Formula  Case  Functional  Remark  Infrared intensity (per cell, field normal to the surface) [km/mol]
α-cristobalite SiO2(101) with 4.9 single silanols per nm²  band of the symmetric C-H stretch of CH2 bonded to two C (mixed with the symmetric C-H stretch of CH3 bonded to C; one mode per cell) at the reacting site after the step O-H* + Si(nPr)Cl3 → O-Si(nPr)Cl2* + HCl, 1.6 nm² cell  rev-vdW-DF2  not checked against measurements; the product may have lower forms  8.1
H-terminated Si(100)-(2×1) (one H per dimer atom)  band of the Si-H stretch of SiH bonded to three Si (2 modes per cell) at the reacting site after the step Si-H* + Si(nPr)Cl3 → Si-Si(nPr)Cl2* + HCl, 1.2 nm² cell  r²SCAN+rVV10  not checked against measurements; this method's intensities are noisy on Si and Ge, and weak ones by twofold or more; the product may have lower forms  16